First-principles data

With r2SCAN, we obtain for Mg2Y [Fd-3m] an electron-phonon coupling constant λ of 0.461 and an electronic MFP λe (T = 300 K) of 3.788 nm.
With Tersoff (force field), we obtain for SiC [Imm2] (biaxial ε∥ = +2.25%, (010) plane) (remark: doubtful: it relaxed to a cell whose proportions differ from the given one's by over 8%) a strain energy per atom of 16.38 meV per atom and a mean in-plane normal stress in the tension-positive convention of 10.95 GPa.
With r2SCAN+rVV10, we obtain for PbSe [I4/mmm] (at a pressure of 2 GPa) a frequency of the lowest Γ-point optical mode (negative values denote imaginary frequencies) of 32.15 cm^-1.
Calculations on ordered MgS0.8Te0.2 [I-4m2] with LDA yield an electron effective mass m* of 0.26 m₀.